First-principles data

## aqueous cleavage of the Si-O bond of Si(OH)2F-OH by HO2⁻ (keeping its O-O bond), associative pathway, 3 additional explicit waters, etchant concentration 1 mol/L
PBE0-D3(BJ)/SMD//B3LYP-D4 results
remark: this method missed its lab check; the change with temperature is unreliable
log10 of the Eyring rate constant per bond (s⁻¹) at 80 °C and 1 M etchant: 3.8

## acidic Si–C hydrolysis (cluster: Si(OH)₃-CH₃, model for: low-k SiCOH, etchant: aq. H₃O⁺), 1 M etchant, no further explicit water, direct path not via an adduct
LC-ωPBE-D3(BJ)/SMD//B3LYP-D4 results
remark: this method missed its lab check; the change with temperature is unreliable; a structure keeps a stray imaginary mode; with so few waters the barrier may be far off
log10 of the Eyring rate constant per bond (s⁻¹) at 80 °C and 1 M etchant: -6.2
log10 of the Eyring rate constant per bond (s⁻¹) at 160 °C and 1 M etchant: -3.2

## the aqueous oxidation of the Ge-Ge bond of GeH(GeH3)2-GeH3 (a cluster model of germanium) by H2O2 with HF, 3 further explicit waters, etchant at 1 mol/L, its parts already together, one-step oxidation
r2SCAN-D4/SMD//B3LYP-D4 results
remark: this method missed its lab check; the change with temperature is unreliable; B3LYP-D4 and ωB97M-V disagree, so the saddle may be misplaced; ωB97M-V's barriers for Ge and SiGe are far above those from measured etch rates
common logarithm of the transition-state theory (TST) rate per bond per second with 1 molar pre-associated etchant at 80 °C: -2.8

## the aqueous oxidation of the Si-Si bond of Si(SiH3)(OH)2-SiH3 (a cluster model of silicon) by H2O2, 6 further explicit waters, etchant at 1 mol/L, multistep oxidation
r2SCAN-D4/SMD//B3LYP-D4 results
remark: this method missed its lab check; the change with temperature is unreliable
log10 of the Eyring rate constant per bond (s⁻¹) at 80 °C and 1 M etchant: 3.2